{"compound": "Sc4AuZnGa2", "space_group": "R-3m", "method": "LDA", "mean density of states in a window of roughly ±0.4 eV centred on EF [states/eV per atom]": 0.757}
{"compound": "Hf2Ti3CN4", "space_group": "I4mm", "method": "rMS-RPBEl", "remark": "doubtful: it includes the strain energy of another functional's geometry", "ΔHf [eV atom⁻¹]": -1.48}